formula	case	functional	remark	adsorption energy relative to ½ Al2Cl6 [eV]
AlCl3(ads) on bare monoclinic-phase WO3(001)	adsorbed as the whole molecule, 0.92 per square nanometre	HSE06-D3//r²SCAN+rVV10	not checked against measurements	-1.28